{"compound": "Fe9Mo3Co2", "space_group": "Amm2", "method": "DFT-r2SCAN", "remark": "doubtful", "mean Mo–neighbor distance (8 nearest neighbors) [Å]": 2.535}
{"compound": "Mo5Al", "space_group": "C2/m", "method": "DFT-r2SCAN", "mean Mo–neighbor distance (8 nearest neighbors) [Å]": 2.711}
{"compound": "Cr3MoFe2", "space_group": "Amm2", "method": "DFT-PBEsol", "mean Mo–neighbor distance (8 nearest neighbors) [Å]": 2.510}
{"compound": "V9MoW", "space_group": "Cm", "method": "DFT-r2SCAN", "mean Mo–neighbor distance (8 nearest neighbors) [Å]": 2.616, "mean W–neighbor distance (8 nearest neighbors) [Å]": 2.621}